Simulation summary

SrIrCoSi2 [I-4m2] by PET-OMat-S (machine-learned potential) (remark: without LO-TO splitting) → highest zone-center phonon 401 cm⁻¹
hexagonal zinc monosulfide, +2.4% uniaxial strain along [11-20], other dimensions held by Stillinger-Weber (force field) → energy relative to the unstrained cell 3.591 meV/atom, uniaxial stress, positive in tension 2.393 GPa